Calculated properties

[PBEsol] BaZn2Si2 (I4/mmm): intrinsic resistivity at 300 K = 21.5 μΩ-cm
[MS0] trigonal WNb5C3N3 (P3m1, #156): average volume per atom = 10.7 Å3/atom
[TASK] monoclinic Cu2Ba2STeSe (Cm, #8), +1% (001) biaxial strain: calculated minimum direct band gap = 1.861 eV
[r2SCAN] monoclinic barium hafnium titanium phosphide (Ba3HfTi2P6) (C2/m, #12): average volume per atom = 23.4 Å3/atom